Simulation summary

[r2SCAN+D3(BJ)] hexagonal Pd1 Sn1 Zr1(11-20) (space group P6_3/mmc), thickness t = 9.3 Å: surface energy = 1.76 J/m2
[vdW-DF-cx] TiNbRu3Al (space group Amm2), (010) surface, 4.3 Å film (remark: doubtful: it includes the strain energy of another functional's geometry): surface energy = 2.86 J/m2
[r²SCAN] Y3RuAl3Sn2 (space group P-62m), (10-10) surface, 12.4 Å film: surface energy = 1.15 J/m2
[MACE-MPA-0+D3(BJ) (machine-learned potential)] orthorhombic Ba2 O5 Rb1 Ta1(100) (space group Immm), thickness t = 6.1 Å: surface energy = 0.88 J/m2
[HSE] orthorhombic Ag1 Nb1 Se3(100) (space group Cmcm), thickness t = 6.9 Å (remark: doubtful: it includes the strain energy of another functional's geometry): surface energy = 0.60 J/m2
[r2SCAN+SOC] orthorhombic Sc1 Sn1 Zn1(010) (space group Pnma), thickness t = 4.3 Å (remark: doubtful: it includes the strain energy of another functional's geometry): surface energy = 1.06 J/m2
[GGA-PBEsol] Mg4Pt5Cu (space group P4/mmm), (101) surface, 11.6 Å film: surface energy = 1.98 J/m2
[r²SCAN] orthorhombic Ca1 La2 Pd1 Pt2 Sn3(110) (space group Amm2), thickness t = 7.9 Å: surface energy = 1.15 J/m2
[MACE-MPA-0 (machine-learned potential)] KRuPb2O6 (space group P21/c), (010) surface, 9.4 Å film (remark: doubtful): surface energy = 0.28 J/m2
[vdW-DF3-opt1] tetragonal Ca3Al2O6 (tricalcium aluminate) (space group I4/mmm), (101) face, thickness t = 3.6 Å (remark: doubtful: it includes the strain energy of another functional's geometry): surface energy = 1.15 J/m2
[r²SCAN] hexagonal In2 Ir1 Mg4 Pd1(11-20) (space group P-6m2), thickness t = 6.9 Å: surface energy = 1.05 J/m2
[EAM (force field)] tetragonal Co4 Fe1 Ni4(001) (space group I4/mmm), thickness t = 5.2 Å: surface energy = 1.94 J/m2
[r²SCAN] tetragonal Al5 Co4 Pd1(110) (space group P4/mmm), thickness t = 4.0 Å: surface energy = 2.34 J/m2
[MS1] tetragonal N1 Zr2(001) (space group I4_1/amd), thickness t = 4.8 Å (remark: doubtful: it includes the strain energy of another functional's geometry): surface energy = 1.62 J/m2
[GGA-PBEsol] tetragonal Co1 Ga1 Zr4(101) (space group P4/mcc), thickness t = 4.1 Å: surface energy = 1.86 J/m2
[DFT-LDA] tetragonal Al1 Ca1 Si1(100) (space group I4_1md), thickness t = 8.4 Å (remark: doubtful: it includes the strain energy of another functional's geometry): surface energy = 1.08 J/m2
[HSE] WPd4Au (space group Pmmm), (110) surface, 4.5 Å film (remark: doubtful: it includes the strain energy of another functional's geometry): surface energy = 1.42 J/m2
[DFT-LDA] monoclinic Cs1 Mo1 O3(110) (space group P2_1/m), thickness t = 8.0 Å (remark: doubtful: it includes the strain energy of another functional's geometry): surface energy = 0.37 J/m2
[SevenNet-0 (machine-learned potential)] BaAs3 (space group P21/c), (110) surface, 9.9 Å film: surface energy = 0.26 J/m2
[PET-OMat-S (machine-learned potential)] CdHg4SSe4 (space group Imm2), (010) surface, 8.6 Å film: surface energy = 0.14 J/m2
[GGA-PBEsol] tetragonal ordered Cd0.8Zn0.2Te(100) (space group I-4), thickness t = 20.2 Å: surface energy = 0.51 J/m2
[GGA-PBEsol] hexagonal Cs3AuO (cesium auride oxide) (space group P6_3/mmc), (10-10) face, thickness t = 20.1 Å: surface energy = 0.08 J/m2
[MACE-MPA-0 (machine-learned potential)] BaPtZnIn (space group R3m), (11-20) surface, 6.7 Å film: surface energy = 0.59 J/m2
[SG4] monoclinic Ag1 Fe1 Y3(010) (space group P2_1/m), thickness t = 5.7 Å (remark: doubtful: it includes the strain energy of another functional's geometry): surface energy = 1.15 J/m2
[vdW-DF3-opt1] cubic Au1 Zn1(001) (space group P2_13), thickness t = 10.0 Å (remark: doubtful: it includes the strain energy of another functional's geometry): surface energy = 1.03 J/m2
[HSE] hexagonal Ge1 Rh1 Ti1(10-10) (space group P6_3/mmc), thickness t = 11.2 Å (remark: doubtful: it includes the strain energy of another functional's geometry): surface energy = 2.08 J/m2
[DFT-LDA] chalcopyrite AgInSe2 (space group I-42d), (110) surface, 4.3 Å film (remark: doubtful: it includes the strain energy of another functional's geometry): surface energy = 0.39 J/m2
[r²SCAN] cubic Al1 Rh1 Ru1 Si1(110) (space group F-43m), thickness t = 8.3 Å: surface energy = 1.71 J/m2
[GGA-PBEsol] orthorhombic B1 Co2 Fe1(010) (space group Pnma), thickness t = 6.5 Å: surface energy = 3.29 J/m2
[vdW-DF-cx] monoclinic Al2 Pd2 Zn3(100) (space group C2/m), thickness t = 8.7 Å: surface energy = 1.89 J/m2
[HISS] Sr3SSe2 (space group P-3m1), (11-20) surface, 10.8 Å film (remark: doubtful: it includes the strain energy of another functional's geometry): surface energy = 0.84 J/m2
[r²SCAN] Co5Ga4Al (space group P4/mmm), (101) surface, 8.3 Å film (remark: doubtful: the cell isn't fully relaxed): surface energy = 2.11 J/m2